First-principles data

Y2Pt2Sn (P4/mbm), Ag substituting for Pt, 1 in 12 by GGA-PBEsol → ΔE_sub 1.38 eV
Ba₂Pd₃AgIn₄ (No. 21), Pb atom occupying an In lattice site (Pb(In)) (site 2 of 3), 1 in 12 by GGA-PBEsol → ΔE_sub 0.19 eV
perovskite YTiO₃ (No. 62), Mg atom occupying an Y lattice site (Mg(Y)), 1 in 8 by MACE-MPA-0 (machine-learned potential) → ΔE_sub 1.25 eV
Zr₄MnRh₃ (No. 123), Hf atom occupying a Zr lattice site (Hf(Zr)) (8-fold site), 1 in 16 by r²SCAN → ΔE_sub -0.18 eV